crystal & case & method & remark & result \\
\hline
OH adsorbed on amorphous Al2O3 with 7.2 F per nm² & coverage 0.90 per nm², intact & HSE06-D3//r2SCAN+rVV10 & not checked against measurements; one small patch, and a learned potential made the glass; the surface is metastable, as it has a lower form & E_ads (negative for stable adsorption) -1.82 eV \\
thiophene adsorbed on bare Ru(0001) & coverage 0.99 per nm², intact & vdW-DF2 & the same calculation in r2SCAN+rVV10 missed its lab check; at best metastable, as a reacted form is lower in r2SCAN+rVV10 & E_ads (negative for stable adsorption) -1.18 eV \\
CHF3 adsorbed on hydroxylated monoclinic HfO2(-111), with 2.3 terminal OH and 2.3 bridging OH per nm² & coverage 0.76 per nm², intact & HSE06-D3//r2SCAN+rVV10 & not checked against measurements & E_ads (negative for stable adsorption) -0.56 eV \\
trisilylamine adsorbed on Si(111), with one CH3 on each top Si atom & coverage 0.87 per nm², intact & RPBE-D3//r2SCAN+rVV10 & not checked against measurements & E_ads (negative for stable adsorption) -0.37 eV \\
pyrrole adsorbed on amorphous SiO2 with 2.1 OSiMe3 and 2.1 OH per nm² & coverage 0.69 per nm², intact & ωB97M-V//r2SCAN+rVV10 & not checked against measurements; distant slab atoms move, so it may depend on the cell's size; one small patch, and a learned potential made the glass; the surface is metastable, as it has a lower form & E_ads (negative for stable adsorption) -0.64 eV \\
Cr(CO)6 adsorbate on the clean (111) surface of rhodium & coverage 1.01 per nm², intact & vdW-DF2 & the same calculation in r2SCAN+rVV10 missed its lab check; at best metastable, as a reacted form is lower in r2SCAN+rVV10 & E_ads (negative for stable adsorption) -0.39 eV \\
HfBr4 adsorbed on Mo(110)-(2×1)-O with 0.5 ML O in threefold hollows & coverage 0.89 per nm², intact & r2SCAN+rVV10 & not checked against measurements; partly dissociated, with a bond stretched by over 18% & E_ads (negative for stable adsorption) -3.19 eV \\
atomic zinc adsorbed on nickel (111) & - & optB88-vdW//rev-vdW-DF2 & the same calculation in rev-vdW-DF2 missed its lab check & adsorption energy (negative values indicate binding) -1.49 eV; formation energy, Zn(s) reference -0.43 eV \\
Hf(NMe2)4 adsorbed on hydroxylated anatase TiO2(001), with 4.7 terminal OH per nm² & coverage 0.78 per nm², intact & ωB97M-V//r2SCAN+rVV10 & not checked against measurements; the real surface's reconstruction is left out; at best metastable, as a reacted form is lower in r2SCAN+rVV10 & E_ads (negative for stable adsorption) -2.27 eV \\
WF6 on β-Si3N4(0001) with surface coverages of 6.0 OH/nm² and 6.0 NH/nm² & coverage 0.67 per nm², intact & RPBE-D3//r2SCAN+rVV10 & not checked against measurements; the surface is metastable, as it has a lower form; a bond of the surface opens & E_ads (negative for stable adsorption) -0.15 eV \\
AsMe3 adsorbed on bare Cu(111) & coverage 1.14 per nm², intact & vdW-DF2 & the same calculation in r2SCAN+rVV10 missed its lab check & E_ads (negative for stable adsorption) -0.74 eV \\
cyclic adsorbate cyclo[C(CH2)CHCHCHCH] on an Ir(111) slab & - & optB88-vdW//rev-vdW-DF2 & the same calculation in rev-vdW-DF2 missed its lab check & adsorption energy (negative values indicate binding) -3.51 eV; formation energy (reference species: CH4(g), H2(g)) 4.26 eV \\
cyclo[CH2CH2CH2CH2CH2CH2] adsorbed on Si-terminated C54-TiSi2(111) & - & optB88-vdW//rev-vdW-DF2 & the same calculation in rev-vdW-DF2 missed its lab check & adsorption energy (negative values indicate binding) -0.54 eV; formation energy (reference species: CH4(g), H2(g)) 3.29 eV \\
hydroxylated monoclinic ZrO2(-111) (4.5 bridging OH per nm²) with adsorbed CH3 & coverage 0.75 per nm², intact & rev-vdW-DF2//r2SCAN+rVV10 & not checked against measurements & E_ads (negative for stable adsorption) -0.39 eV \\